amorphous InGaZnO4 with a low mass density of 5.24 g cm⁻³, O atom (bonded to 1 In, 1 Ga and 1 Zn at 1.83 to 2.06 Å), quenched sample no. 6, free of defects by r2SCAN with semicore states (remark: such values missed their lab check; a learned potential made the glass) -> ¹⁷O C_Q 5.10 MHz
Cu (Fm-3m), solute Si on the (111) surface, unreconstructed, with the A step (close-packed, with a square microfacet), on the vicinal (557) surface with terraces 12.4 Å wide, one Si per 7.6 Å of step, with Si as an adatom on the terrace, in an fcc hollow by DFT-PBEsol -> height h above the ideal (unrelaxed) terrace 1.66 angstrom, shortest silicon-copper distance 2.27 angstrom